DFT results

[transition-state theory on ωB97M-V//r²SCAN+rVV10] amorphous Al2O3 with 7.2 OH per nm², reaction OH* + triazole → C2H2N3* + H2O (triazole = 1,2,4-triazole), 1.11 nm² cell, gas at 10 Pa (remark: r2SCAN+rVV10 missed its lab check on sticking probabilities; a lower path may exist; includes a surface proton's move; one patch of a glass that a learned potential made; other bonds change too; the slab has a lower form): Arrhenius activation energy of the surface reaction starting from the adsorbed state at 250 °C = 1.03 eV, log10[k(250 °C)/s⁻¹] for the adsorbed precursor state reacting = 2.2
[transition-state theory on ωB97M-V//r²SCAN+rVV10] a-SiO2 with an OH site density of 4.1 sites/nm², reaction O-H* + MoO2Cl2 → O-MoO2Cl* + HCl at a full inhibitor layer of pyridine (bound by pyridine → pyridine*; 2.1 per nm²), less one molecule per cell,, 1.45 nm² surface unit cell, gas-phase pressure of 10 Pa (remark: not checked against measurements; one patch of a glass that a learned potential made; the slab has a lower form; with estimated vibrations): Arrhenius activation energy of the surface reaction starting from the adsorbed state at 400 °C = 0.95 eV, log10[k(400 °C)/s⁻¹] for the adsorbed precursor state reacting = 6.1, decadic logarithm of the reverse reaction rate constant, k in s⁻¹, at 400 °C = 11.2, log10 of the reaction probability per surface collision at 400 °C = -4.1
[transition-state theory on r²SCAN+rVV10] amorphous Si3N4 with 4.3 NH2 and 4.3 NH per nm², reaction CF3COOH → O2CCF3* + H* (opening one of the surface's Si-N bonds), 1.16 nm² cell, gas at 10 Pa (remark: this method missed its lab check on sticking probabilities; its edge-sharing tetrahedra may be unusually reactive; one patch of a glass that a learned potential made; the slab has a lower form; with estimated vibrations): Arrhenius activation energy of the surface reaction starting from the adsorbed state at 250 °C = 0.04 eV, base-10 logarithm of the Arrhenius A factor for reaction from the adsorbed precursor state in s⁻¹ at 250 °C = 12.6, log10[k(250 °C)/s⁻¹] for the adsorbed precursor state reacting = 12.1, decadic logarithm of the reverse reaction rate constant, k in s⁻¹, at 250 °C = 7.1, log10 of the forward rate per site in s⁻¹ at 250 °C, ignoring the reverse reaction = 4.3
[transition-state theory on optB88-vdW//r²SCAN+rVV10] Ru (0001), bare, reaction Ru(chd)(CO)3 → C9H7O3Ru* + H* (by C-H scission; Ru(chd)(CO)3 = tricarbonyl(1,3-cyclohexadiene)ruthenium) at a full inhibitor layer of butanal (bound by butanal → C4H7O* + ½ H2; 3.8 per nm²), less one molecule per cell,, 1.57 nm² surface unit cell, gas-phase pressure of 10 Pa (remark: not checked against measurements; an unconfirmed saddle; the inhibitors move aside, over an unknown barrier; with estimated vibrations): Arrhenius activation energy of the surface reaction starting from the adsorbed state at 250 °C = 0.87 eV, log10[k(250 °C)/s⁻¹] for the adsorbed precursor state reacting = 4.7, decadic logarithm of the reverse reaction rate constant, k in s⁻¹, at 250 °C = -2.1, log10 of the reaction probability per surface collision at 250 °C = -7.5
[transition-state theory on rev-vdW-DF2//r²SCAN+rVV10] bare W(110), reaction Hf(NMe2)4 → C8H23HfN4* + H* (by C-H scission; Hf(NMe2)4 = tetrakis(dimethylamido)hafnium) at a full inhibitor layer of diethyl sulfide (bound by Et2S → C2H5S* + C2H5*; 2.7 per nm²), less one molecule per cell,, 1.48 nm² cell, gas at 10 Pa (remark: not checked against measurements; an unconfirmed saddle; the inhibitors move aside, over an unknown barrier; with estimated vibrations): Arrhenius activation energy of the surface reaction starting from the adsorbed state at 250 °C = 0.36 eV, log10[k(250 °C)/s⁻¹] for the adsorbed precursor state reacting = 5.1, decadic logarithm of the reverse reaction rate constant, k in s⁻¹, at 250 °C = 5.9, log10 of the reaction probability per surface collision at 250 °C = -7.4
[transition-state theory on r²SCAN+rVV10] bare Mo(110), reaction Mo(PhEt)2 → C16H19Mo* + H* (by C-H scission; Mo(PhEt)2 = bis(ethylbenzene)molybdenum) at a full inhibitor layer of ethanol (bound by EtOH → C2H5O* + ½ H2; 5.9 per nm²), less one molecule per cell,, 1.54 nm² cell, gas at 10 Pa (remark: not checked against measurements; an unconfirmed saddle; the inhibitors move aside, over an unknown barrier; the reference layer relaxed to a lower form; with estimated vibrations): Arrhenius activation energy of the surface reaction starting from the adsorbed state at 250 °C = 0.69 eV, base-10 logarithm of the Arrhenius A factor for reaction from the adsorbed precursor state in s⁻¹ at 250 °C = 12.5, log10[k(250 °C)/s⁻¹] for the adsorbed precursor state reacting = 5.9, decadic logarithm of the reverse reaction rate constant, k in s⁻¹, at 250 °C = 2.1, log10 of the reaction probability per surface collision at 250 °C = -6.0
[transition-state theory on r²SCAN+rVV10] clean TiN(100), reaction [C4H3S]* + Ru(tmm)(CO)3 → [C4H3S]Ru(tmm)(CO)2* + CO (Ru(tmm)(CO)3 = tricarbonyl(trimethylenemethane)ruthenium) at a full inhibitor layer of thiophene (bound by thiophene → C4H3S* + ½ H2; 3.9 per nm²), 1.78 nm² surface unit cell, gas-phase pressure of 10 Pa (remark: not checked against measurements; with estimated vibrations): Arrhenius activation energy of the surface reaction starting from the adsorbed state at 250 °C = 1.93 eV, base-10 logarithm of the Arrhenius A factor for reaction from the adsorbed precursor state in s⁻¹ at 250 °C = 13.1, log10[k(250 °C)/s⁻¹] for the adsorbed precursor state reacting = -5.5, decadic logarithm of the reverse reaction rate constant, k in s⁻¹, at 250 °C = 8.8, log10 of the reaction probability per surface collision at 250 °C = -16.9
[transition-state theory on optB88-vdW//r²SCAN+rVV10] Cu (111), bare, reaction SiMe(NMe2)3 → C7H20N3Si* + H* (by C-H scission; SiMe(NMe2)3 = tris(dimethylamino)(methyl)silane), 0.88 nm² surface unit cell, gas-phase pressure of 10 Pa (remark: r2SCAN+rVV10 missed its lab check on sticking probabilities): Arrhenius activation energy of the surface reaction starting from the adsorbed state at 250 °C = 0.66 eV, log10[k(250 °C)/s⁻¹] for the adsorbed precursor state reacting = 8.3, decadic logarithm of the reverse reaction rate constant, k in s⁻¹, at 250 °C = 9.4, log10 of the reaction probability per surface collision at 250 °C = -5.3